DFT results

Crystal & System & Method & Remark & Result \\
\hline
SiH3 adsorbed on Ru(10-15) with an Si precoverage of 5.9 nm⁻² & supercell area of 1.35 nm² & RPBE//rev-vdW-DF2 & the same calculation in rev-vdW-DF2 missed its lab check on clean surfaces & formation energy w.r.t. SiH4(g) + H2(g) -1.74 eV \\
interstitial C near the SiO2 interfaces with the +c and −c polar faces of 4H-SiC (interface model 3) & 1.9 Å into the 4H-SiC from interface 1, the Si face, (0001), of 4H-SiC against SiO2, bonded to 1 C + 2 Si at charge +2, bonded to 4 Si at charge -2, Fermi level at the VBM of 4H-SiC, against graphite & r2SCAN & one site in one model; its depth differs with its charge; not checked against measurements & formation energy (q = +2) 4.44 eV; formation energy (q = +1) 4.73 eV \\
an O vacancy near the interface of Al2O3 on In-terminated InP(001) & 0.1 Å into the amorphous Al2O3 from interface 1, the upper cation-terminated (001) face of InP against Al2O3, at a site bonded to 1 Al + 2 In, Fermi level at the VBM of InP, against O2 molecules & HISS & one site in one model; includes a wider rearrangement of the stack; not converged with the cell's size; a lower structure may be missing; not checked against measurements & formation energy (q = +2) 3.49 eV \\
SiHCl2 adsorbed on Si-terminated tetragonal MoSi2(112) precovered with 5.6 I per nm² & 1.24 nm² cell & RPBE//rev-vdW-DF2 & the same calculation in rev-vdW-DF2 missed its lab check on clean surfaces; the surface itself rearranges; the layer rearranges into a higher form than its reference, and a lower one may exist; the search may have missed a lower arrangement of the layer & energy of formation from HCl(g), SiH4(g) and H2(g) 0.17 eV \\